[r²SCAN] Mn4Ni3Ga (P4/mmm): energy of formation = -0.3 eV/atom
[r2SCAN+DMFT at 600 K, paramagnetic] AcRuO3 (Pm-3m), double counting: following, kelvin: 600: paramagnet's gap by DMFT = 0.0 eV, paramagnet's largest lasting local moment along one axis by DMFT = 0.43 μB, largest instantaneous local moment along one axis by DMFT = 1.32 μB
[r²SCAN] VMnRu2 (Fm-3m): density = 9.53 g/cm³, energy above competing phases = -6 meV/atom, cohesive energy = 5.41 eV/atom, states at Fermi level = 0.62 per eV per atom
[r2SCAN+rVV10] Cr2SeSI2 (P21/m): density = 4.89 g/cm³, energy above competing phases = 10 meV/atom, cohesive energy = 3.50 eV/atom
[r²SCAN] LiLa2Rh4As3 (P-4m2), (001) facet: surface energy = 1.1 J/m2
[r²SCAN] TcSiO4 (Cmmm): energy of formation = -2.2 eV/atom
[r²SCAN] BiPO4 (Pnma), (110) surface: surface energy = 0.7 J/m2
[r²SCAN] Sc3MgSi (I4/mmm): density = 2.89 g/cm³, energy above competing phases = 71 meV/atom, cohesive energy = 4.07 eV/atom, states at Fermi level = 0.74 per eV per atom